HF/Ge(100) at a coverage of 1.6 HF per nm² (starting from the clean p(2×2) buckled-dimer surface), recoil ejection of GeF from the surface, kick along the outward normal to the group GeF as a whole, which has 3 Ge-Ge bonds to the surface and whose Ge lies 1.68 Å below the highest atom, 1.28 nm² cell at 0 K, one trajectory after a recoil of 6.676 eV | r²SCAN molecular dynamics | greatest force pulling the GeF back 3.23 eV/Å | rise of the GeF at the greatest force 0.89 Å | angle of its flight from the normal (as the GeF comes clear) 36 degrees | kinetic energy of its lateral motion (as the GeF comes clear) 0.34 eV | kinetic energy of its rotation and vibration (as the GeF comes clear) 0.06 eV | kinetic energy of the slab (as the GeF comes clear) 0.41 eV